First-principles data

When CdS (F-43m) is measured, a = 5.82 Å (zincblende, synthetic) and the density is 4.82 g/cm³ (cubic). With GGA-PBEsol, we obtain for zinc blende cadmium sulfide a lattice constant a of 5.817 Å, a density of 4.875 g/cm³, a mean distance to the nearest neighbour of 2.519 Å, a shortest distance from S to its first shell of neighbours of 2.519 Å and a longest distance from S to its first shell of neighbours of 2.519 Å.
Calculations on Cd2GeZnS4 (Amm2, No. 38) (at 6 GPa) with PBE+D3(BJ) yield a lattice constant a of 5.196 Å, a lattice constant b of 7.375 Å, a lattice constant c of 7.409 Å, a density of 5.744 g/cm³, a mean distance to the nearest neighbour of 2.545 Å and a mean distance from the S site to its first shell of neighbours of 2.580 Å.
Calculations on Pb2SnS2Se (Imm2, No. 44) (-1% uniaxial strain along [100]) with GGA-PBEsol yield a lattice constant a of 4.128 Å, a lattice constant b of 5.923 Å, a lattice constant c of 12.62 Å, a density of 7.280 g/cm³, a mean distance to the nearest neighbour of 2.907 Å and a shortest distance from Pb to its first shell of neighbours of 2.909 Å.
With GGA-PBEsol, we obtain for LaLuZr2O7 (Imma) a lattice constant a of 7.450 Å, a lattice constant b of 7.457 Å, a lattice constant c of 10.57 Å, a density of 6.883 g/cm³ and a mean distance to the nearest neighbour of 2.128 Å.